formula	space group	functional	cell volume per atom [A^3/atom]
tetragonal La-Zn-In compound La$_{6}$ZnIn	I4/mmm, tetragonal	DFT-PBEsol	30.8
SrBaCaNSb	Pmmm	PET-OMat-S (machine-learned potential)	28.9